In4Sb3P [Pmm2]
functional: HSE06+D3
net moment: 0.00 μB/atom

NdPa₂O₆ [#164]
functional: HSE06
remark: 4f levels left out
computed band gap: 0.88 eV